Relaxed structures from a DFT study of these cases:
- a Ga vacancy with added 3 H near the interface of SiO2 on the polar faces of GaN
- a Ga vacancy near the interface of SiO2 on the polar faces of GaN

They can include metastable forms and reference structures, such as a clean host or a free molecule. Learned potentials proposed many of the starting structures, and made any amorphous part.

A periodic cell (Ga78H9N75O73Si33), relaxed in r2SCAN:
268
Lattice="11.4786 0 0 -0.4415 11.4701 0 0.483 -0.349 25.1699" pbc="T T T"
N 2.298 8.856 0.427
N 8.455 7.21 0.504
N 4.589 11.12 0.595
N 9.377 4.189 0.691
N 6.244 4.888 0.737
N 3.217 5.74 0.708
N 0.112 6.487 0.706
N 5.407 8.018 0.678
N 1.883 0.468 0.841
N 1.003 3.475 0.84
N 10.707 9.57 0.816
N 7.718 10.362 0.836
N 10.31 1.197 0.898
N 7.193 1.933 0.887
N 4.104 2.728 0.958
Ga 10.25 7.743 1.245
Ga 4.067 9.354 1.211
Ga 3.714 0.888 1.345
Ga 8.01 5.439 1.257
Ga 1.874 7.07 1.255
Ga 7.193 8.556 1.318
Ga 1.026 10.096 1.314
Ga 6.752 0.121 1.377
Ga 8.972 2.439 1.43
Ga 2.756 4.001 1.426
Ga 11.117 4.746 1.355
Ga 4.992 6.209 1.363
Ga 0.56 1.71 1.495
Ga 5.874 3.191 1.514
Ga 9.453 10.896 1.484
N 8.054 5.499 3.245
N 1.889 7.053 3.237
N 10.246 7.782 3.234
N 4.084 9.323 3.208
N 6.744 0.128 3.334
N 3.673 0.893 3.325
N 11.139 4.729 3.313
N 4.978 6.26 3.304
N 7.183 8.543 3.271
N 1.017 10.074 3.274
N 0.577 1.682 3.414
N 8.945 2.443 3.382
N 5.86 3.194 3.427
N 2.757 3.978 3.357
N 9.416 10.852 3.406
Ga 3.201 5.772 3.928
Ga 0.113 6.529 3.897
Ga 8.503 7.264 3.92
Ga 5.403 8.058 3.913
Ga 2.345 8.82 3.93
Ga 10.738 9.545 3.94
Ga 1.907 0.38 3.961
Ga 10.282 1.176 4.018
Ga 7.183 1.905 4.003
Ga 4.076 2.682 3.995
Ga 0.992 3.479 3.99
Ga 9.368 4.245 3.958
Ga 6.311 4.998 3.963
Ga 7.632 10.327 3.952
Ga 4.537 11.08 3.96
N 1.89 0.38 5.914
N 7.167 1.919 5.941
N 4.07 2.695 5.947
N 0.987 3.463 5.923
N 9.361 4.249 5.911
N 6.301 4.998 5.911
N 3.21 5.757 5.871
N 0.117 6.523 5.871
N 8.503 7.275 5.885
N 5.42 8.049 5.887
N 2.35 8.825 5.886
N 10.741 9.558 5.895
N 7.635 10.335 5.904
N 4.544 11.086 5.918
N 10.28 1.168 5.965
Ga 8.932 2.455 6.535
Ga 2.74 3.992 6.549
Ga 11.139 4.734 6.526
Ga 4.968 6.263 6.509
Ga 1.899 7.039 6.495
Ga 10.264 7.793 6.531
Ga 7.188 8.555 6.51
Ga 9.412 10.823 6.538
Ga 6.749 0.129 6.56
Ga 3.65 0.888 6.553
Ga 0.59 1.671 6.559
Ga 5.85 3.217 6.551
Ga 8.042 5.514 6.584
Ga 4.112 9.307 6.628
Ga 1.016 10.076 6.57
N 1.912 7.037 8.424
N 6.764 0.146 8.519
N 3.639 0.912 8.503
N 0.6 1.665 8.518
N 8.912 2.458 8.465
N 5.834 3.24 8.505
N 2.7 3.999 8.495
N 11.127 4.716 8.472
N 4.931 6.181 8.474
N 10.238 7.798 8.492
N 7.267 8.607 8.48
N 0.998 10.085 8.545
N 9.436 10.82 8.492
N 8.014 5.517 8.558
N 4.113 9.322 8.554
H 5.012 7.166 8.737
H 6.283 8.499 8.737
Ga 10.267 1.179 9.013
Ga 0.145 6.525 8.995
Ga 7.152 1.95 9.129
Ga 4.039 2.724 9.063
Ga 9.362 4.222 9.127
Ga 2.363 8.798 9.108
Ga 4.537 11.097 9.093
Ga 1.907 0.385 9.21
Ga 0.961 3.452 9.18
Ga 3.161 5.752 9.184
Ga 8.497 7.279 9.211
Ga 10.743 9.543 9.204
Ga 7.685 10.386 9.175
Ga 6.26 4.985 9.253
H 5.628 7.862 10.476
N 10.23 1.181 10.893
N 0.224 6.513 10.862
N 3.982 2.752 10.951
N 7.125 1.947 11.081
N 9.349 4.207 11.068
N 3.232 5.758 11.111
N 2.368 8.781 11.071
N 7.743 10.357 11.127
N 4.544 11.145 11.095
N 0.894 3.425 11.209
N 8.505 7.27 11.188
N 1.926 0.396 11.278
N 6.209 4.95 11.268
N 10.791 9.482 11.251
Ga 4.125 9.331 11.371
N 5.512 8.018 11.48
Ga 11.101 4.839 11.604
Ga 6.794 0.15 11.704
Ga 3.745 1.029 11.72
Ga 0.435 1.566 11.7
Ga 8.919 2.413 11.665
Ga 5.717 3.101 11.73
Ga 10.358 7.592 11.67
Ga 9.545 10.908 11.687
Ga 2.708 3.985 11.797
Ga 8.014 5.444 11.78
Ga 1.894 6.998 11.783
Ga 1.106 10.022 11.909
Ga 7.336 8.631 11.975
Ga 4.892 6.195 12.057
O 10.63 6.043 13.058
O 10.952 0.328 13.194
O 4.892 2.047 13.21
H 2.721 3.951 13.324
H 1.685 6.928 13.293
O 6.663 -0.171 13.448
O 8.948 2.015 13.435
O 8.181 5.316 13.57
O 1.475 9.761 13.658
O 7.48 8.961 13.752
O 4.799 6.294 13.869
Si 9.829 0.951 14.263
Si 9.606 5.588 14.251
Si 7.092 10.384 14.441
Si 4.964 2.436 14.812
O 8.498 11.168 14.795
O 6.072 3.639 14.877
O 3.186 8.083 14.904
Si 2.393 9.496 14.94
O 10.142 4.264 14.981
O 3.546 10.652 14.963
Si 3.918 6.667 15.172
O 3.515 2.938 15.323
O 9.623 6.841 15.278
O 2.78 5.508 15.384
O 10.597 1.697 15.472
O 5.425 1.21 15.749
O 0.983 3.511 15.713
O 6.102 10.257 15.732
Si 10.894 3.219 15.953
Si 2.494 4.024 15.96
O 7.366 5.853 16.036
Si 4.731 11.091 15.985
Si 6.78 4.323 16.169
O 1.537 9.557 16.299
Si 8.519 6.952 16.443
O 4.771 6.799 16.583
O 7.907 3.306 16.714
O 8.184 8.528 16.666
O 10.501 9.874 16.859
O 5.623 4.448 17.304
O 10.35 3.355 17.49
O 2.656 4.072 17.545
Si 0.497 9.591 17.507
Si 9.023 9.655 17.495
O 4.218 10.813 17.493
O 8.114 10.979 17.689
Si 5.27 5.931 17.883
O 9.118 6.47 17.867
Si 8.818 3.207 18.061
O 0.522 8.168 18.303
O 0.917 10.795 18.529
O 6.606 6.43 18.703
O 8.567 1.822 18.838
Si 2.748 4.853 18.939
Si 4.87 -0.171 19.024
Si 8.006 0.317 19
O 4.07 5.798 18.951
O 9.373 9.192 19.015
O 6.415 0.274 19.144
O 8.358 4.366 19.106
Si 8.142 5.975 19.07
O 1.457 5.798 19.182
O 3.987 1.169 19.28
Si 0.997 7.296 19.588
O 2.878 3.657 19.997
O 4.019 10.053 20.005
Si 1.192 -0.146 20.061
O 2.282 8.033 20.232
O 1.645 1.39 20.297
Si 3.12 2.096 20.3
O 8.141 11.073 20.345
Si 9.429 10.104 20.363
O 8.61 6.63 20.461
O 10.688 11.109 20.472
O 11.244 7.131 20.651
Si 2.87 9.368 20.937
O 1.666 10.442 21.054
Si 9.784 7.367 21.301
O 9.496 8.953 21.482
O 3.966 2.188 21.671
O 5.353 0.031 22.325
O 3.249 8.927 22.461
Si 4.84 1.469 22.803
O 9.673 6.753 22.823
O 5.736 8.954 23.393
O 4.92 4.462 23.499
O 11.065 4.584 23.529
O 2.327 5.04 23.549
O 1.123 7.646 23.496
O 6.056 2.231 23.568
O 9.778 2.224 23.606
O 8.365 4.412 23.621
O 6.978 6.559 23.645
O 1.123 1.188 23.72
O 7.789 -0.25 23.792
O 4.28 6.904 23.789
O 8.322 8.635 23.822
Si 2.29 8.7 23.77
Ga 5.602 10.692 23.772
O 9.914 10.651 23.817
O 3.703 1.027 23.945
Ga 0.761 5.896 23.915
Si 8.532 7.049 23.934
O 1.642 10.199 23.863
Si 9.793 3.764 24.035
Ga 6.606 4.001 23.958
Ga 10.858 0.893 24.094
Si 3.777 5.378 24.08
Si 5.738 7.555 24.076
Si 8.447 10.169 24.235
Si 2.312 0.277 24.25
H 7.648 1.552 25.031
H 1.494 3.072 24.986
H 11.137 9.342 24.969
H 4.665 2.401 25.112

A periodic cell (Ga78H9N75O73Si33, charge +1, net moment 1 μB), relaxed in r2SCAN:
268
Lattice="11.4786 0 0 -0.4415 11.4701 0 0.483 -0.349 25.1699" pbc="T T T"
N 2.296 8.855 0.426
N 8.454 7.207 0.504
N 4.589 11.119 0.591
N 9.376 4.188 0.692
N 6.243 4.888 0.738
N 3.216 5.74 0.706
N 0.109 6.486 0.702
N 5.406 8.017 0.676
N 1.88 0.467 0.839
N 1.002 3.475 0.839
N 10.703 9.568 0.815
N 7.718 10.36 0.837
N 10.309 1.196 0.897
N 7.193 1.934 0.886
N 4.104 2.731 0.955
Ga 1.871 7.068 1.242
Ga 10.248 7.74 1.237
Ga 4.066 9.354 1.195
Ga 3.711 0.89 1.325
Ga 11.116 4.746 1.347
Ga 8.009 5.437 1.251
Ga 7.194 8.555 1.308
Ga 1.021 10.096 1.3
Ga 6.754 0.122 1.361
Ga 8.972 2.437 1.423
Ga 2.755 4.002 1.419
Ga 4.991 6.209 1.355
Ga 0.558 1.71 1.488
Ga 5.873 3.191 1.51
Ga 9.452 10.897 1.478
N 8.053 5.499 3.246
N 1.885 7.049 3.232
N 10.245 7.782 3.234
N 4.082 9.325 3.208
N 6.747 0.131 3.328
N 3.669 0.899 3.317
N 11.138 4.728 3.312
N 4.977 6.26 3.306
N 7.183 8.543 3.271
N 1.011 10.077 3.269
N 0.576 1.683 3.413
N 8.945 2.443 3.383
N 5.86 3.194 3.429
N 2.756 3.979 3.357
N 9.415 10.853 3.407
Ga 1.905 0.382 3.948
Ga 3.199 5.773 3.919
Ga 0.11 6.527 3.888
Ga 8.503 7.263 3.913
Ga 5.405 8.056 3.889
Ga 2.333 8.818 3.899
Ga 10.735 9.545 3.931
Ga 7.632 10.329 3.942
Ga 4.539 11.093 3.926
Ga 10.282 1.177 4.011
Ga 7.184 1.907 3.996
Ga 4.074 2.685 3.985
Ga 0.99 3.479 3.983
Ga 9.368 4.245 3.951
Ga 6.311 4.998 3.956
N 1.891 0.38 5.913
N 7.168 1.919 5.941
N 4.07 2.697 5.947
N 0.987 3.463 5.922
N 9.36 4.25 5.911
N 6.3 5 5.911
N 3.208 5.759 5.873
N 0.116 6.523 5.872
N 8.501 7.277 5.886
N 5.419 8.05 5.891
N 2.332 8.823 5.869
N 10.74 9.559 5.895
N 7.633 10.337 5.906
N 4.545 11.103 5.899
N 10.281 1.168 5.965
Ga 3.647 0.895 6.54
Ga 8.934 2.456 6.528
Ga 5.851 3.217 6.544
Ga 2.738 3.991 6.543
Ga 11.139 4.732 6.52
Ga 4.965 6.258 6.5
Ga 1.895 7.036 6.488
Ga 10.264 7.792 6.525
Ga 7.194 8.559 6.503
Ga 4.096 9.321 6.498
Ga 9.412 10.826 6.532
Ga 6.752 0.133 6.552
Ga 0.59 1.672 6.553
Ga 8.044 5.513 6.579
Ga 1.009 10.081 6.558
N 1.918 7.034 8.428
N 3.965 9.465 8.443
N 6.77 0.143 8.525
N 3.64 0.902 8.503
N 0.608 1.663 8.518
N 8.918 2.456 8.463
N 5.838 3.235 8.504
N 2.703 3.996 8.494
N 11.131 4.712 8.471
N 4.933 6.175 8.476
N 10.245 7.798 8.491
N 7.276 8.608 8.482
N 9.442 10.818 8.492
N 8.016 5.517 8.558
N 1.007 10.089 8.55
H 5.079 7.137 8.771
H 6.318 8.434 8.776
Ga 10.272 1.18 9.014
Ga 0.141 6.515 8.997
Ga 7.165 1.957 9.132
Ga 4.046 2.732 9.068
Ga 9.366 4.221 9.127
Ga 4.564 11.169 9.147
Ga 1.905 0.394 9.229
Ga 0.962 3.451 9.185
Ga 3.162 5.743 9.195
Ga 8.512 7.271 9.215
Ga 2.298 8.77 9.157
Ga 10.736 9.539 9.212
Ga 7.697 10.388 9.187
Ga 6.27 4.973 9.258
H 5.584 7.903 10.505
N 10.234 1.183 10.893
N 0.228 6.519 10.864
N 3.986 2.756 10.952
N 7.126 1.949 11.085
N 9.351 4.209 11.067
N 3.232 5.762 11.117
N 2.381 8.786 11.095
N 7.746 10.359 11.135
N 4.544 11.149 11.119
N 0.895 3.428 11.213
N 8.503 7.273 11.187
N 1.931 0.403 11.289
N 6.209 4.955 11.268
N 10.791 9.482 11.255
N 5.493 8.043 11.514
Ga 4.105 9.364 11.53
Ga 11.101 4.842 11.61
Ga 6.811 0.16 11.729
Ga 0.432 1.571 11.716
Ga 8.925 2.417 11.668
Ga 5.72 3.106 11.738
Ga 10.357 7.587 11.686
Ga 9.549 10.914 11.696
Ga 3.745 1.05 11.761
Ga 2.709 3.986 11.804
Ga 8.017 5.446 11.783
Ga 1.89 6.989 11.802
Ga 1.092 10.034 11.924
Ga 7.343 8.632 11.989
Ga 4.892 6.191 12.071
O 10.621 6.056 13.053
O 10.96 0.334 13.194
O 4.888 2.034 13.211
H 2.738 3.947 13.329
H 1.678 6.927 13.309
O 8.931 1.992 13.428
O 6.196 11.244 13.452
O 8.181 5.315 13.569
O 1.502 9.764 13.655
O 7.488 8.938 13.765
O 4.806 6.292 13.874
Si 9.826 0.947 14.268
Si 9.604 5.588 14.256
Si 7.093 10.359 14.457
Si 4.965 2.431 14.821
O 8.498 11.155 14.778
O 6.072 3.635 14.868
O 3.19 8.077 14.891
O 10.153 4.253 14.952
Si 2.404 9.493 14.952
O 3.563 10.642 14.961
Si 3.921 6.662 15.18
O 3.514 2.931 15.323
O 9.628 6.834 15.284
O 2.785 5.5 15.377
O 10.591 1.696 15.47
O 5.438 1.203 15.745
O 0.986 3.505 15.703
O 6.109 10.247 15.748
Si 10.896 3.219 15.948
Si 2.494 4.019 15.964
O 7.369 5.852 16.029
Si 4.738 11.087 15.997
Si 6.78 4.323 16.165
O 1.541 9.559 16.3
Si 8.52 6.95 16.448
O 4.771 6.801 16.586
O 7.907 3.305 16.706
O 8.19 8.527 16.664
O 10.506 9.869 16.853
O 5.618 4.448 17.293
O 10.348 3.366 17.479
O 2.651 4.072 17.547
Si 0.499 9.59 17.511
Si 9.031 9.651 17.497
O 4.212 10.818 17.497
O 8.121 10.976 17.684
Si 5.27 5.928 17.886
O 9.118 6.467 17.871
Si 8.818 3.206 18.056
O 0.529 8.163 18.298
O 0.914 10.793 18.532
O 6.607 6.425 18.701
O 8.576 1.819 18.827
Si 2.746 4.852 18.943
Si 4.874 -0.17 19.031
Si 8.012 0.316 18.994
O 4.07 5.796 18.95
O 9.384 9.192 19.016
O 6.42 0.275 19.134
O 8.355 4.361 19.102
Si 8.142 5.97 19.073
O 1.457 5.797 19.187
O 3.992 1.168 19.294
Si 0.998 7.296 19.589
O 2.88 3.658 19.999
O 4.028 10.049 20.007
Si 1.193 -0.145 20.064
O 2.281 8.036 20.235
O 1.641 1.393 20.294
Si 3.117 2.097 20.306
O 8.144 11.074 20.341
Si 9.431 10.103 20.365
O 8.609 6.624 20.464
O 10.692 11.103 20.485
O 11.243 7.137 20.651
Si 2.873 9.371 20.935
O 1.677 10.451 21.055
Si 9.783 7.366 21.299
O 9.485 8.951 21.484
O 3.951 2.191 21.684
O 5.359 0.039 22.314
O 3.25 8.933 22.463
Si 4.837 1.47 22.802
O 9.677 6.751 22.824
O 5.736 8.953 23.391
O 4.92 4.463 23.497
O 11.067 4.574 23.53
O 1.121 7.642 23.495
O 6.05 2.23 23.578
O 9.767 2.219 23.613
O 8.366 4.417 23.627
O 2.325 5.036 23.551
O 6.976 6.555 23.644
O 1.123 1.192 23.72
O 7.79 -0.25 23.799
O 4.277 6.905 23.789
O 8.319 8.629 23.828
Si 2.286 8.699 23.763
O 9.917 10.646 23.82
Ga 5.604 10.693 23.756
O 3.708 1.01 23.949
Ga 0.757 5.893 23.904
Si 8.532 7.043 23.929
O 1.629 10.194 23.868
Si 9.791 3.761 24.033
Ga 6.605 4.001 23.95
Ga 10.857 0.89 24.085
Si 3.775 5.378 24.074
Si 5.737 7.553 24.07
Si 2.309 0.273 24.245
Si 8.448 10.165 24.232
H 7.647 1.558 25.029
H 1.493 3.072 24.984
H 11.131 9.341 24.968
H 4.672 2.41 25.109

A periodic cell (Ga78H9N75O73Si33, charge +2), relaxed in r2SCAN:
268
Lattice="11.4786 0 0 -0.4415 11.4701 0 0.483 -0.349 25.1699" pbc="T T T"
N 2.294 8.869 0.425
N 8.45 7.224 0.507
N 4.586 11.136 0.598
N 9.372 4.205 0.699
N 6.241 4.907 0.74
N 3.215 5.756 0.71
N 0.107 6.501 0.703
N 5.402 8.034 0.677
N 1.879 0.484 0.841
N 1.002 3.492 0.847
N 10.7 9.584 0.816
N 7.714 10.377 0.84
N 10.307 1.211 0.902
N 7.188 1.952 0.893
N 4.1 2.748 0.957
Ga 1.867 7.084 1.244
Ga 10.245 7.756 1.236
Ga 4.062 9.368 1.201
Ga 3.708 0.908 1.333
Ga 8.007 5.457 1.259
Ga 7.191 8.57 1.311
Ga 1.018 10.112 1.301
Ga 6.752 0.138 1.369
Ga 8.97 2.455 1.428
Ga 2.752 4.022 1.43
Ga 11.113 4.763 1.351
Ga 4.987 6.23 1.36
Ga 0.556 1.728 1.49
Ga 5.869 3.213 1.517
Ga 9.449 10.911 1.48
N 1.888 7.061 3.235
N 10.246 7.793 3.234
N 4.08 9.338 3.211
N 6.745 0.145 3.333
N 3.667 0.916 3.321
N 11.138 4.74 3.317
N 8.05 5.51 3.254
N 4.979 6.275 3.306
N 7.184 8.555 3.271
N 1.009 10.093 3.268
N 0.575 1.699 3.418
N 8.944 2.455 3.388
N 5.86 3.213 3.437
N 2.759 3.998 3.37
N 9.412 10.866 3.409
Ga 3.208 5.794 3.939
Ga 0.112 6.539 3.891
Ga 8.505 7.275 3.918
Ga 5.407 8.069 3.904
Ga 2.33 8.832 3.903
Ga 10.733 9.557 3.933
Ga 7.63 10.337 3.949
Ga 4.536 11.106 3.934
Ga 1.904 0.395 3.954
Ga 10.281 1.186 4.018
Ga 7.182 1.92 4.005
Ga 4.075 2.7 3.999
Ga 0.992 3.494 3.992
Ga 9.368 4.256 3.958
Ga 6.306 5.02 3.979
N 1.891 0.394 5.915
N 7.168 1.929 5.947
N 0.998 3.475 5.933
N 9.366 4.254 5.916
N 6.301 5.02 5.931
N 3.227 5.78 5.891
N 0.122 6.529 5.873
N 8.508 7.281 5.883
N 5.418 8.07 5.886
N 2.326 8.837 5.867
N 10.737 9.567 5.893
N 7.631 10.343 5.908
N 4.539 11.117 5.902
N 10.283 1.174 5.97
N 4.074 2.712 5.957
Ga 8.935 2.462 6.54
Ga 11.142 4.742 6.528
Ga 1.897 7.05 6.493
Ga 10.267 7.8 6.527
Ga 7.192 8.559 6.509
Ga 4.086 9.338 6.491
Ga 9.406 10.831 6.541
Ga 6.748 0.139 6.561
Ga 3.645 0.911 6.552
Ga 0.591 1.685 6.566
Ga 5.854 3.238 6.566
Ga 2.75 4.018 6.562
Ga 8.049 5.521 6.595
Ga 4.976 6.301 6.604
Ga 1 10.095 6.563
N 1.935 7.034 8.434
N 6.764 0.127 8.524
N 3.644 0.898 8.51
N 0.606 1.664 8.525
N 8.922 2.444 8.469
N 5.853 3.224 8.513
N 2.711 4.003 8.514
N 11.14 4.705 8.481
N 4.979 6.221 8.521
N 10.278 7.79 8.487
N 7.297 8.565 8.479
N 4.024 9.386 8.464
N 0.998 10.098 8.548
N 9.424 10.804 8.495
N 8.037 5.501 8.563
H 4.645 8.617 8.724
H 6.391 8.189 8.757
Ga 10.271 1.163 9.022
Ga 0.164 6.507 8.995
Ga 7.169 1.941 9.142
Ga 4.057 2.727 9.067
Ga 9.371 4.207 9.137
Ga 2.287 8.791 9.136
Ga 4.553 11.147 9.139
Ga 1.907 0.396 9.237
Ga 0.974 3.45 9.197
Ga 3.255 5.78 9.173
Ga 8.549 7.253 9.209
Ga 10.738 9.54 9.21
Ga 7.675 10.349 9.189
Ga 6.253 5.013 9.256
H 5.541 7.809 10.487
N 10.24 1.168 10.898
N 0.244 6.506 10.868
N 4 2.738 10.954
N 7.136 1.927 11.088
N 9.368 4.192 11.076
N 3.251 5.742 11.135
N 2.388 8.781 11.081
N 7.748 10.337 11.133
N 4.546 11.127 11.112
N 0.906 3.414 11.229
N 8.521 7.254 11.181
N 1.937 0.395 11.293
N 6.224 4.933 11.278
N 10.797 9.471 11.251
N 5.497 8.012 11.493
Ga 4.122 9.34 11.528
Ga 11.112 4.829 11.624
Ga 6.812 0.139 11.729
Ga 0.433 1.552 11.733
Ga 8.93 2.401 11.678
Ga 5.736 3.091 11.742
Ga 10.362 7.58 11.691
Ga 9.546 10.897 11.699
Ga 3.758 1.032 11.766
Ga 2.725 3.966 11.786
Ga 8.027 5.43 11.785
Ga 1.907 6.992 11.756
Ga 1.095 10.028 11.921
Ga 7.338 8.604 11.971
Ga 4.92 6.173 12.085
O 10.651 6.054 13.061
O 10.962 0.319 13.196
O 4.898 2.011 13.207
H 2.775 3.919 13.321
H 1.733 6.895 13.285
O 8.925 1.964 13.433
O 6.187 11.206 13.446
O 8.207 5.301 13.567
O 1.488 9.731 13.649
O 7.479 8.903 13.75
O 4.833 6.27 13.886
Si 9.821 0.92 14.274
Si 9.626 5.574 14.26
Si 7.089 10.322 14.45
Si 4.974 2.407 14.819
O 8.496 11.119 14.764
O 6.076 3.614 14.866
O 10.181 4.232 14.938
O 3.17 8.04 14.856
Si 2.395 9.464 14.945
O 3.559 10.606 14.954
Si 3.917 6.634 15.168
O 3.519 2.908 15.313
O 2.773 5.468 15.32
O 9.641 6.814 15.291
O 10.578 1.67 15.479
O 5.436 1.173 15.737
O 0.993 3.457 15.703
O 6.103 10.213 15.742
Si 10.899 3.193 15.949
Si 2.494 3.995 15.947
O 7.362 5.848 16.019
Si 4.735 11.056 15.99
Si 6.782 4.316 16.16
O 1.539 9.52 16.295
Si 8.519 6.939 16.443
O 4.739 6.777 16.587
O 8.19 8.518 16.646
O 7.915 3.305 16.699
O 10.504 9.86 16.85
O 5.618 4.438 17.287
O 10.352 3.356 17.477
O 2.662 4.102 17.524
Si 0.494 9.575 17.507
Si 9.024 9.641 17.487
O 4.205 10.793 17.491
O 8.115 10.967 17.672
Si 5.268 5.914 17.887
O 9.112 6.461 17.869
Si 8.82 3.2 18.053
O 0.52 8.158 18.308
O 0.92 10.782 18.518
O 6.604 6.417 18.696
O 8.572 1.811 18.819
Si 2.744 4.856 18.935
Si 4.869 -0.177 19.018
Si 8.005 0.309 18.981
O 4.075 5.788 18.962
O 9.367 9.176 19.007
O 6.412 0.272 19.12
O 8.356 4.354 19.101
Si 8.14 5.962 19.071
O 1.456 5.796 19.19
O 3.982 1.161 19.276
Si 0.994 7.292 19.596
Si 1.181 -0.155 20.047
O 2.866 3.646 19.974
O 4.024 10.058 20.017
O 2.278 8.032 20.246
O 1.624 1.385 20.274
Si 3.097 2.087 20.277
O 8.132 11.066 20.331
Si 9.417 10.093 20.351
O 8.607 6.613 20.466
O 10.68 11.091 20.463
O 11.243 7.131 20.661
Si 2.863 9.374 20.932
O 1.663 10.451 21.051
Si 9.777 7.365 21.295
O 9.475 8.948 21.479
O 3.923 2.181 21.667
O 5.403 0.074 22.315
O 3.245 8.959 22.47
Si 4.815 1.488 22.788
O 9.675 6.763 22.83
O 5.723 8.97 23.395
O 4.915 4.468 23.501
O 11.07 4.578 23.537
O 1.119 7.652 23.495
O 9.752 2.23 23.63
O 6.021 2.269 23.562
O 8.369 4.434 23.625
O 2.319 5.042 23.558
O 6.973 6.564 23.649
O 1.121 1.215 23.729
O 7.782 -0.23 23.809
O 4.281 6.907 23.782
O 8.304 8.645 23.83
Si 2.275 8.717 23.763
Ga 5.599 10.705 23.777
O 9.912 10.662 23.824
O 3.711 0.998 23.937
Ga 0.751 5.906 23.9
Si 8.53 7.06 23.93
O 1.607 10.206 23.874
Si 9.789 3.774 24.038
Ga 6.613 4.051 23.952
Ga 10.854 0.905 24.082
Si 3.766 5.389 24.08
Si 5.735 7.567 24.071
Si 2.299 0.284 24.246
Si 8.443 10.18 24.233
H 7.652 1.574 25.036
H 1.493 3.093 24.992
H 11.127 9.357 24.969
H 4.663 2.433 25.111
